DFT results

Q: What does HSE06 give for C on O's site in alpha-Al2O3 in R-3c (charge -1, spin 1/2, about C2 symmetry, nucleus: Al with 5 O at 1.87 to 2.10 Å and 1 C at 1.96 Å, 1.96 Å from the atom with the most spin, mean of 2 alike) (remark: the isotropic part lacks core polarization)?
A: The principal ²⁷Al hyperfine value (smallest in size) is 51.4 MHz, the principal ²⁷Al hyperfine value (middle in size) is 51.9 MHz and the principal ²⁷Al hyperfine value (largest in size) is 71.0 MHz.

Task: estimate the HSE06 result for As on Al's site in wurtzite AlN in P63mc (charge -3, spin 1/2, about C1 symmetry, nucleus: Al with 4 N at 1.87 to 1.95 Å and 1 As at 2.52 Å, 2.52 Å from the atom with the most spin) (remark: this charge is never the stable one; the isotropic part lacks core polarization).
Answer: principal ²⁷Al hyperfine value (smallest in size) 17.0 MHz, principal ²⁷Al hyperfine value (middle in size) 17.3 MHz and principal ²⁷Al hyperfine value (largest in size) 43.5 MHz